First-principles data

At the r2SCAN+rVV10 level, BaAg2Br4 (I-42d, No. 122) shows a V_zz(Ag) of 7.81 ×10²¹ V/m², a η_Q(Ag) of 0.35, a V_zz(Ba) of 5.25 ×10²¹ V/m², a η_Q(Ba) of 0.00, a magnitude of C_Q(Ba) of 30.0 MHz and a highest Ba NQR frequency of 15.0 MHz.

According to r2SCAN+rVV10 shifted to the HSE06 gap, C13H13ClN4O6 (P-1) has an E_onset (direct absorption, α = 1/μm) of 3.42 eV, a calculated absorption onset energy minus bandgap of 0.03 eV, an E_onset (direct absorption, α = 10/μm) of 3.46 eV, an absorption coefficient at 589 nm from direct transitions of 0.00 per μm and an ideal solar cell efficiency for a 0.5 μm thick absorber with direct absorption only of 1.0 %.

According to r2SCAN, La2NiPdZn4 (Amm2, No. 38) has an occupation n_5d per La atom of 2.7, a normalized first moment of the occupied La 5d projected density of states about E_F of -2.40 eV, an occupation n_4f per La atom of 0.2, a normalized first moment of the occupied La 4f projected density of states about E_F of -1.63 eV, an occupation n_3d per Ni atom of 9.0 and a normalized first moment of the occupied Ni 3d projected density of states about E_F of -1.82 eV.

According to r2SCAN, Mg2ZrTa3N6 (C2/m, No. 12) has an ε′(633 nm) of -3.7 and an Im(ε) at 633 nm of 14.

At the r2SCAN level, MoNi4Pt3 (I4/mmm) shows an interband part of Im ε(ω) at a photon energy of 3 eV of 16 and an interband part of Im ε(ω) at a photon energy of 5 eV of 5.4.

According to HSE06, BaPbSn (P3m1) has a calculated minimum vertical gap between the valence and conduction bands of 0.23 eV and a calculated band gap including spin-orbit coupling of 0.00 eV.

According to r2SCAN with spin–orbit coupling, RbKCa2As2 (P4mm, No. 99) has a valence-band spin-splitting energy of 0.00 meV, a spin-splitting parameter α of the valence band of 0.10 eV Å and a conduction-electron spin splitting of 0.00 meV.

According to r2SCAN+rVV10, C14H18O2 (P-1, No. 2) has an E_f of -0.16 eV/atom.

At the r2SCAN+rVV10 level, SrLa2Se4 (Pnma, No. 62) shows an energy above the convex hull of 55 meV atom⁻¹, a cohesion energy of 5.36 eV/atom and a ρ of 5.45 g/cm³.

At the r2SCAN level, Yb3Si5 (P-62m) shows a free-carrier plasma frequency of 2.83 eV, a root-mean-square Fermi velocity of 2.71 ×10⁵ m/s, a ρ_0 × λ of 18.2 ×10⁻¹⁶ Ω m², a minimum plasma energy ħω_p of 2.60 eV, a plasma frequency along the direction where it is highest of 3.23 eV and a ρλ product along the best axis of 13.7 ×10⁻¹⁶ Ω m².

At the r2SCAN level, CrNiRu3 (P21/m) shows a net magnetic moment μ of 0.12 Bohr magnetons per atom.

At the r2SCAN+rVV10 level, BiIn2SbTe4 (P2/m, No. 10) shows a CIE L* of 85, an a* value of 4, a yellowness (b*) of -7 and a colour coordinate C* (CIELAB) of 8.

At the HSE06 level, Yb3P2S8 (P-3m1) shows a calculated energy gap of 1.04 eV.

At the r2SCAN level, K2NaBrF2 (P4/mmm, No. 123) shows a shortest Na–F bond length of 2.17 Å, a shortest K–F bond length of 2.70 Å and a shortest Na–Br bond length of 3.39 Å.

At the r2SCAN shifted to the HSE06 gap level, Sr2CdWO6 (P2_1/c, No. 14) shows an E_onset (direct absorption, α = 1/μm) of 4.81 eV, a calculated absorption onset energy minus bandgap of 0.12 eV, an E_onset (direct absorption, α = 10/μm) of 4.94 eV, an absorption coefficient at 589 nm from direct transitions of 0.00 per μm and an ideal solar cell efficiency for a 0.5 μm thick absorber with direct absorption only of 0.0 %.

At the r2SCAN level, NpHO (R-3m, No. 166) shows a mean Bader charge on neptunium atoms of 2.03 e, a mean Bader charge on oxygen atoms of -1.35 e and a mean Bader charge on hydrogen atoms of -0.68 e.

At the r2SCAN level, Li2NdGdF8 (I-4, No. 82) shows a site-projected moment m(Gd), neglecting Nd-4f moments of 6.87 μ_B.

At the r2SCAN+rVV10 level, AgMgSnSe4 (Imma) shows a product of resistivity and electron mean free path along the least favourable axis of 98.3 ×10⁻¹⁶ Ω m².

At the r2SCAN shifted to the HSE06 gap level, LaSiP3 (P2_1/c, No. 14) shows a calculated absorption onset energy minus bandgap of 0.43 eV, an E_onset (direct absorption, α = 10/μm) of 2.32 eV, an absorption coefficient at 589 nm from direct transitions of 6.7 per μm and an ideal solar cell efficiency for a 0.5 μm thick absorber with direct absorption only of 20.7 %.

According to r2SCAN with spin–orbit coupling, Rb3KMg2Cl8 (P-3m1, No. 164) has a valence-band spin-splitting energy of 0.00 meV, a spin-splitting parameter α of the valence band of 0.00 eV Å, a conduction-electron spin splitting of 0.00 meV and a conduction-band spin-splitting coefficient α of 0.00 eV Å.

According to r2SCAN, HfNb6Sn6 (P6/mmm) has a ⟨ε_2^inter⟩ (800–2500 nm) of 39.

At the r2SCAN level, MgPtTeO6 (P-31c, No. 163) shows an electron effective mass m* of 1.40 m₀.

At the r2SCAN level, Pd4PtAgAu2 (P4/mmm, No. 123) shows an occupation n_4d per Pd atom of 9.4, a normalized first moment of the occupied Pd 4d projected density of states about E_F of -2.26 eV, an occupation n_5d per Pt atom of 9.0, a normalized first moment of the occupied Pt 5d projected density of states about E_F of -2.68 eV, an occupation n_4d per Ag atom of 9.8 and a normalized first moment of the occupied Ag 4d projected density of states about E_F of -4.25 eV.

At the r2SCAN+rVV10 level, CaIrBr6 (C2/m, No. 12) shows an electron effective mass m* of 4.50 m₀.

According to r2SCAN+rVV10, BaPd2Se4 (P21/m) has an electron effective mass m* of 0.68 m₀.

According to r2SCAN, Ni5Si3 (C2/c, No. 15) has an atomic volume of 11.2 Å3/atom.

According to r2SCAN, MgIn5S8 (F-43m, No. 216) has a mean Bader charge on magnesium atoms of 1.68 e, a mean Bader charge on indium atoms of 1.38 e and a mean Bader charge on sulfur atoms of -1.07 e.

According to r2SCAN+rVV10, NH4PO2F2 (Pnma, No. 62) has a shortest N–H bond length of 1.02 Å, a shortest P–O bond length of 1.48 Å and a shortest P–F bond length of 1.56 Å.

According to r2SCAN, Sc6MnP2 (P-62m, No. 189) has a mean Bader charge on scandium atoms of 1.26 e, a mean Bader charge on manganese atoms of -3.17 e and a mean Bader charge on phosphorus atoms of -2.20 e.

At the r2SCAN level, ZrVSn (I4/mmm, No. 139) shows an occupation n_5p per Sn atom of 3.2 and a normalized first moment of the occupied Sn 5p projected density of states about E_F of -2.78 eV.

According to r2SCAN, CaIrBO5 (P-1, No. 2) has an E_f of -2.00 eV/atom.

According to r2SCAN, Zr2Zn2GaAl (P-6m2) has an occupation n_4d per Zr atom of 3.4, a normalized first moment of the occupied Zr 4d projected density of states about E_F of -2.01 eV, an occupation n_3d per Zn atom of 9.9, a normalized first moment of the occupied Zn 3d projected density of states about E_F of -7.61 eV, an occupation n_4s per Ga atom of 1.3 and a normalized first moment of the occupied Ga 4s projected density of states about E_F of -7.14 eV.